Calculations on Mn$_3$Fe$_3$Co$_2$ (No. 115) with MEAM (force field) yield a Hill-averaged shear modulus G$_H$ of 61.72 GPa, a Young's modulus (Voigt–Reuss–Hill average) of 165.2 GPa, an elastic constant C$_{11}$ of 285.2 GPa, an elastic constant C$_{12}$ of 70.10 GPa, an elastic constant C$_{13}$ of 155.1 GPa and an elastic constant C$_{33}$ of 199.2 GPa.

With SevenNet-l3i5 (machine-learned potential), we obtain for Cd$_2$TeSe (No. 115) a K$_0$ of 37 GPa.